Formula & System & Theory & Remark & Piezoelectric tensor element e33 [C/m2] & Piezoelectric tensor element e31 [C/m2] & Piezoelectric tensor element e15 [C/m2] & e31,f [C/m2] \\
\hline
BeO (wurtzite), Mg content 50% of cation sites & stress-free, one quasi-random Be24Mg24O48 cell, single domain & r2SCAN & not checked against measurements & 2.24 & -0.62 & -0.20 & -2.00 \\